| Formula | System | Theory | Remark | Solute segregation energy to the lowest-energy site from a substitutional site in bulk Ir (negative if bound) [eV] |
|---|---|---|---|---|
| Si-doped Σ7 (321)[-111] symmetric tilt grain boundary in fcc Ir | one solute per 0.83 nm² of boundary area | DFT-r2SCAN | this method missed its lab check | -0.91 |